Cu(111) (A1)/NiAl(110) (CsCl prototype) heterojunction, written bottom/top, 16:8 surface unit cells matched, mismatch strain up to 2.6%, each crystal twisted by 10° from the previous one (close-packed rows)
functional: LAK + Landauer transport
remark: the same calculation in r2SCAN missed its lab check on sharp joins of pure metals; an idealized interface
ASR (area-specific resistance): 0.417 fΩ m²
mean electron reflection probability for incidence from the lower Cu: 33.3 %
mean electron reflection probability, upper NiAl side: 28.6 %
G/A (Landauer): 0.7419 ×10¹⁵ S/m²

fcc Cu(111) / Pnma Rh2Si(010) junction, from bottom to top, 14:2 cell coincidence, strain no more than 2.7%, close-packed rows aligned
functional: r2SCAN + Landauer transport
remark: this method missed its lab check on sharp joins of pure metals; an idealized interface
ASR (area-specific resistance): 2.06 fΩ m²
mean electron reflection probability for incidence from the lower Cu: 74.9 %
mean electron reflection probability, upper Rh2Si side: 40.5 %
G/A (Landauer): 0.2796 ×10¹⁵ S/m²

the Σ21 (4-21)[11-2] symmetric tilt grain boundary in L12 Al3Sc
functional: r2SCAN + Landauer transport
remark: this method missed its lab check on pure metals' clean boundaries
ASR (area-specific resistance): 1.59 fΩ m²
average probability of electron reflection: 47.5 %
G/A (Landauer): 0.2995 ×10¹⁵ S/m²

fcc Rh(111) / Ir2Si-terminated MnP-type IrSi(101) junction, from bottom to top, 12:3 cell coincidence, strain no more than 2.4%, close-packed rows aligned
functional: LAK + Landauer transport
remark: the same calculation in r2SCAN missed its lab check on sharp joins of pure metals; an idealized interface; may not be converged; a lower structure may exist
ASR (area-specific resistance): 5.97 fΩ m²
mean electron reflection probability for incidence from the lower Rh: 94.7 %
mean electron reflection probability, upper IrSi side: 44.8 %
G/A (Landauer): 0.1167 ×10¹⁵ S/m²

(10-11) twin boundary of MoP with the WC structure
functional: LAK + Landauer transport
remark: the same calculation in r2SCAN missed its lab check on pure metals' clean boundaries
ASR (area-specific resistance): 1.54 fΩ m²
average probability of electron reflection: 50.7 %
G/A (Landauer): 0.3298 ×10¹⁵ S/m²

fcc Rh(111) / ≈10 Å melt-quenched a-TiN / fcc Rh(111), mean of 3 small samples, listed from the bottom up, close-packed rows parallel, the two leads twinned
functional: r2SCAN + Landauer transport
remark: this method missed its lab check on sharp joins of pure metals; a learned potential made the glass; the film is partly ordered; it has moments that may be an artifact
ASR (area-specific resistance): 6.06 fΩ m²

fault with a displacement of approximately [0.34 -0.32 0.29] that started as the 1/2[1 -1 1] antiphase boundary on the (1 2 1) plane of CsCl-type IrAl
functional: PBEsol + SOC + Landauer transport
remark: the same calculation in r2SCAN missed its lab check on pure metals' clean boundaries; it slid to another displacement vector as it relaxed
ASR (area-specific resistance): 6.99 fΩ m²
average probability of electron reflection: 68.2 %
G/A (Landauer): 0.09762 ×10¹⁵ S/m²

Σ29 (730)[001] symmetric tilt grain boundary in fcc Cu
functional: LAK + Landauer transport
remark: the same calculation in r2SCAN missed its lab check
ASR (area-specific resistance): 0.154 fΩ m²
average probability of electron reflection: 15.0 %
G/A (Landauer): 0.9768 ×10¹⁵ S/m²

bcc W(110)/O/bcc W(110) junction with 7 O atoms per nm², written bottom/top, parallel close-packed rows
functional: LAK + Landauer transport
remark: the same calculation in r2SCAN missed its lab check on sharp joins of pure metals; an idealized interface
ASR (area-specific resistance): 0.924 fΩ m²
average probability of electron reflection: 39.2 %
G/A (Landauer): 0.4238 ×10¹⁵ S/m²

fcc iridium (111) junction with a 4-atomic-plane hcp titanium (0001) liner, written from the bottom layer up, lattice-matched with 16:13:16 surface cells, strains up to 1.8%, close-packed rows misoriented by 14° at the lower interface and 14° at the upper, upper lead a twin of the lower
functional: r2SCAN + Landauer transport
remark: this method missed its lab check on sharp joins of pure metals; an idealized interface
ASR (area-specific resistance): 2.48 fΩ m²
average probability of electron reflection: 82.5 %
G/A (Landauer): 0.3322 ×10¹⁵ S/m²

fcc-Au STGB Σ11(332) (tilt axis [1-10])
functional: LAK + Landauer transport
remark: the same calculation in r2SCAN missed its lab check
ASR (area-specific resistance): 0.227 fΩ m²
average probability of electron reflection: 16.4 %
G/A (Landauer): 0.7202 ×10¹⁵ S/m²

the Σ29 (520)[001] symmetric tilt grain boundary in CsCl-type RhAl
functional: r2SCAN + Landauer transport
remark: this method missed its lab check on pure metals' clean boundaries; may not be converged
ASR (area-specific resistance): 4.21 fΩ m²
average probability of electron reflection: 65.2 %
G/A (Landauer): 0.1551 ×10¹⁵ S/m²

Σ21 (111) twist grain boundary in fcc Ir
functional: PBEsol + SOC + Landauer transport
remark: the same calculation in r2SCAN missed its lab check; may not be converged
ASR (area-specific resistance): 0.465 fΩ m²
average probability of electron reflection: 45.8 %
G/A (Landauer): 0.9840 ×10¹⁵ S/m²

the Al-rich antiphase boundary on (1 1 1) with displacement vector 1/2[1 0 0] in fluorite AuAl2
functional: r2SCAN + Landauer transport
remark: this method missed its lab check on pure metals' clean boundaries
ASR (area-specific resistance): 0.615 fΩ m²
average probability of electron reflection: 31.7 %
G/A (Landauer): 0.5158 ×10¹⁵ S/m²

Σ11 (332)[1-10] symmetric tilt grain boundary in rock-salt ZrN
functional: LAK + Landauer transport
remark: the same calculation in r2SCAN missed its lab check on pure metals' clean boundaries; a lower structure may exist
ASR (area-specific resistance): 1.53 fΩ m²
average probability of electron reflection: 63.9 %
G/A (Landauer): 0.4183 ×10¹⁵ S/m²

bcc W(110) / 4 atomic planes of hcp Ti(0001) / hcp Ru(0001) junction, stacking sequence from the bottom, 10:9:12 surface-cell match, coherency strain at most 3.8%, relative azimuthal rotation of close-packed rows between neighbours 0° then 29°
functional: LAK + Landauer transport
remark: the same calculation in r2SCAN missed its lab check on sharp joins of pure metals; an idealized interface
ASR (area-specific resistance): 3.80 fΩ m²
mean electron reflection probability for incidence from the lower W: 69.5 %
mean reflection coefficient for electrons arriving from the top Ru layer: 88.1 %
G/A (Landauer): 0.2074 ×10¹⁵ S/m²

rocksalt-ZrN(001)/fcc-Ir(111) interface, written bottom/top, 3:5 surface unit cells matched, mismatch strain up to 1.3%, each crystal twisted by 14° from the previous one (close-packed rows)
functional: PBEsol + Landauer transport
remark: the same calculation in r2SCAN missed its lab check on sharp joins of pure metals; an idealized interface
ASR (area-specific resistance): 8.08 fΩ m²
avg. electron reflectance as seen from the bottom ZrN side: 89.1 %
mean reflection coefficient for electrons arriving from the top Ir layer: 94.1 %
G/A (Landauer): 0.1134 ×10¹⁵ S/m²

Σ29 (423)[11-2] symmetric tilt grain boundary in bcc Ta
functional: PBEsol + SOC + Landauer transport
remark: the same calculation in r2SCAN missed its lab check
ASR (area-specific resistance): 0.654 fΩ m²
average probability of electron reflection: 53.5 %
G/A (Landauer): 0.8171 ×10¹⁵ S/m²

(116) symmetric tilt boundary with tilt axis [1-10] in C11b WSi2
functional: r2SCAN + Landauer transport
remark: this method missed its lab check on pure metals' clean boundaries; sensitive to the cell, as the crystal has few channels; may not be converged
ASR (area-specific resistance): 3.44 fΩ m²
average probability of electron reflection: 34.5 %
G/A (Landauer): 0.1001 ×10¹⁵ S/m²

hcp Hf (10-13)[1-210] symmetric tilt boundary
functional: PBEsol + SOC + Landauer transport
remark: the same calculation in r2SCAN missed its lab check
ASR (area-specific resistance): 2.61 fΩ m²
average probability of electron reflection: 59.8 %
G/A (Landauer): 0.2292 ×10¹⁵ S/m²

4 atomic planes of cubic (rock-salt) HfN(001) sandwiched between two fcc Ir(111) electrodes, bottom/middle/top, surface cell ratio 5:3:5, ε_max = 2.7%, in-plane rotation of close-packed rows between adjacent crystals 14° (lower interface), 14° (upper interface), leads co-oriented
functional: PBEsol + Landauer transport
remark: the same calculation in r2SCAN missed its lab check on sharp joins of pure metals; an idealized interface
ASR (area-specific resistance): 19.5 fΩ m²
average probability of electron reflection: 97.4 %
G/A (Landauer): 0.04991 ×10¹⁵ S/m²

CsCl-structured RuAl(110) on both sides of 12.7 C atoms per square nanometre, written bottom/top, parallel close-packed rows
functional: r2SCAN + Landauer transport
remark: this method missed its lab check on sharp joins of pure metals; an idealized interface; it has moments that may be an artifact; a lower structure may exist
ASR (area-specific resistance): 2.74 fΩ m²
average probability of electron reflection: 78.8 %
G/A (Landauer): 0.2880 ×10¹⁵ S/m²

the fcc Cu(110) / fcc Rh(110) junction, listed from the bottom up, matched at 9:8 surface cells, strained by up to 0.1%, each crystal's close-packed rows turned from the last one's by 19°
functional: PBEsol + Landauer transport
remark: the same calculation in r2SCAN missed its lab check; an idealized interface
ASR (area-specific resistance): 0.662 fΩ m²
mean electron reflection probability for incidence from the lower Cu: 34.8 %
mean reflection coefficient for electrons arriving from the top Rh layer: 66.8 %
G/A (Landauer): 0.7673 ×10¹⁵ S/m²

the W2N (fcc metal with ordered N in half of its octahedral holes)(001) / fcc Ir(111) junction, listed from the bottom up, matched at 5:15 surface cells, strained by up to 2.1%, each crystal's close-packed rows turned from the last one's by 4°
functional: PBEsol + SOC + Landauer transport
remark: the same calculation in r2SCAN missed its lab check on sharp joins of pure metals; an idealized interface; may not be converged; a lower structure may exist
ASR (area-specific resistance): 2.39 fΩ m²
avg. electron reflectance as seen from the bottom W2N side: 56.3 %
mean reflection coefficient for electrons arriving from the top Ir layer: 84.1 %
G/A (Landauer): 0.2940 ×10¹⁵ S/m²

CsCl-type IrAl(110) / NaCl-type TiN(111) (7 atomic planes, N-terminated) / CsCl-type IrAl(110) junction, stacking sequence from the bottom, 6:10:6 surface-cell match, coherency strain at most 1.3%, relative azimuthal rotation of close-packed rows between neighbours 19° then 19°
functional: LAK + Landauer transport
remark: the same calculation in r2SCAN missed its lab check on sharp joins of pure metals; an idealized interface
ASR (area-specific resistance): 11.5 fΩ m²
average probability of electron reflection: 76.0 %
G/A (Landauer): 0.06585 ×10¹⁵ S/m²

38.2° [111] asymmetric tilt grain boundary (0 1 -1)/(-5 8 -3) in fcc Rh
functional: PBEsol + Landauer transport
remark: the same calculation in r2SCAN missed its lab check; a form of nearly equal energy has another resistance
ASR (area-specific resistance): 0.502 fΩ m²
average reflection probability R for electrons incident from the (0 1 -1) grain: 53.8 %
average reflection probability R for electrons incident from the (-5 8 -3) grain: 53.4 %
G/A (Landauer): 1.069 ×10¹⁵ S/m²

the bcc Ta(110) / fcc Cu(111) junction, the lowest in energy of 3 small samples, listed from the bottom up, matched at 10:14 surface cells, strained by up to 1.6%, each crystal's close-packed rows turned from the last one's by 9°, with about 25% of the atoms exchanged at random between the two interfacial planes
functional: PBEsol + Landauer transport
remark: the same calculation in r2SCAN missed its lab check on sharp joins of pure metals; the mixing is imposed, and needn't be stable
ASR (area-specific resistance): 1.02 fΩ m²
mean electron reflection probability for incidence from the lower Ta: 67.7 %
mean reflection coefficient for electrons arriving from the top Cu layer: 48.9 %
G/A (Landauer): 0.5696 ×10¹⁵ S/m²

fcc Cu(111) / Y-terminated CrB-type YSi(010) junction, from bottom to top, 6:2 cell coincidence, strain no more than 1.1%, close-packed rows aligned
functional: PBEsol + Landauer transport
remark: the same calculation in r2SCAN missed its lab check on sharp joins of pure metals; an idealized interface
ASR (area-specific resistance): 3.33 fΩ m²
mean electron reflection probability for incidence from the lower Cu: 83.8 %
mean electron reflection probability, upper YSi side: 36.9 %
G/A (Landauer): 0.1812 ×10¹⁵ S/m²

melt-quenched Ta2N interlayer about 10 Å thick between bcc W(110) electrodes, 3 small samples averaged, order bottom to top, close-packed directions aligned
functional: r2SCAN + Landauer transport
remark: this method missed its lab check on sharp joins of pure metals; a learned potential made the glass; the film is partly ordered
ASR (area-specific resistance): 4.07 fΩ m²

(1 1 10) symmetric tilt boundary with tilt axis [1-10] in C11b MoSi2
functional: PBEsol + Landauer transport
remark: the same calculation in r2SCAN missed its lab check on pure metals' clean boundaries; sensitive to the cell, as the crystal has few channels
ASR (area-specific resistance): 9.94 fΩ m²
average probability of electron reflection: 60.0 %
G/A (Landauer): 0.06031 ×10¹⁵ S/m²

Al-terminated θ-CuAl2(110) / 7 atomic planes of N-terminated rock-salt TiN(111) / Al-terminated θ-CuAl2(110) junction, stacking sequence from the bottom, 7:19:7 surface-cell match, coherency strain at most 1.8%, relative azimuthal rotation of close-packed rows between neighbours 10° then 10°
functional: LAK + Landauer transport
remark: the same calculation in r2SCAN missed its lab check on sharp joins of pure metals; an idealized interface; may not be converged; a layer is distorted or partly rebuilt; a lower structure may exist
ASR (area-specific resistance): 6.60 fΩ m²
average probability of electron reflection: 85.4 %
G/A (Landauer): 0.1295 ×10¹⁵ S/m²

C54 TiSi2(001) / rock-salt TiN(001) junction, layers listed bottom to top, 7:15 surface-cell match, strain up to 1.5%, close-packed rows of each crystal rotated 2° from those of the previous one, a < b < c setting
functional: LAK + Landauer transport
remark: the same calculation in r2SCAN missed its lab check on sharp joins of pure metals; an idealized interface; a lower structure may exist
ASR (area-specific resistance): 2.08 fΩ m²
avg. electron reflectance as seen from the bottom TiSi2 side: 46.0 %
mean electron reflection probability, upper TiN side: 74.4 %
G/A (Landauer): 0.2893 ×10¹⁵ S/m²